Computed values

CuS [P63mc], -1.2% biaxial strain in the (0001) plane by r2SCAN+D3(BJ)-ATM => DOS within ~0.4 eV of E_F 0.739 states/eV per atom, energy relative to the unstrained structure 2.033 meV atom⁻¹, mean in-plane stress σ_∥ (positive = tensile) -1.494 GPa
tetragonal Zr2CO [No. 123] by HSE06 => DOS within ~0.4 eV of E_F 0.307 states/eV per atom, frequency of the highest optical mode at Γ in the computed cell 561.0 cm⁻¹
trigonal hafnium niobium titanium nitride HfNb2Ti3N6 [No. 149] by LDA => DOS within ~0.4 eV of E_F 0.530 states/eV per atom
monoclinic intermetallic TaNbPt2Pd8 [No. 12], uniaxial strain ∥ [100]: +1.5% by HSE06 => DOS within ~0.4 eV of E_F 0.414 states/eV per atom, energy relative to the unstrained structure 2.016 meV atom⁻¹, longitudinal stress in uniaxial tension (+) or compression (−) 2.587 GPa
hexagonal calcium niobium boride CaNbB4 [No. 191] by r2SCAN+SOC => DOS within ~0.4 eV of E_F 0.275 states/eV per atom
germanium-IV by HSE06 => DOS within ~0.4 eV of E_F 0.133 states/eV per atom
trigonal Ga5Al3N7As [No. 156] by PBEsol => DOS within ~0.4 eV of E_F 0.125 states/eV per atom
triclinic niobium silver chloride Nb2AgCl12 [No. 2] by r2SCAN+D3(BJ)-ATM (remark: doubtful: the average over energy may be far from the value at the Fermi level itself, and can even change the other way) => DOS within ~0.4 eV of E_F 0.195 states/eV per atom
tetragonal molybdenum tungsten iron silicide MoWFe6Si4 [No. 139] by SCAN => DOS within ~0.4 eV of E_F 0.468 states/eV per atom
triclinic intermetallic TiMo5 [No. 2] by rev-vdW-DF2 => DOS within ~0.4 eV of E_F 0.605 states/eV per atom
rhombohedral copper selenide Cu3Se2 [No. 155] by vdW-DF3-opt2 => DOS within ~0.4 eV of E_F 0.657 states/eV per atom
trigonal intermetallic TiNb2Au9 [No. 164] by TM (remark: doubtful: a missing or small moment may come from starting with too little spin, or none) => DOS within ~0.4 eV of E_F 1.693 states/eV per atom, maximum local spin moment 0.002 μ_B